According to SevenNet-l3i5 (machine-learned potential), trigonal LaBiCu$_{2}$O$_{4}$ (P$\bar{3}$m1) (in the unit cell of LaYCu$_{2}$O$_{4}$) has a Hill shear modulus of 13.98 GPa, an isotropic Young's modulus in the Voigt–Reuss–Hill (VRH) scheme of 40.49 GPa, a C11 of 153.6 GPa, a C12 of 90.69 GPa, a C13 of 118.0 GPa and a C33 of 270.5 GPa.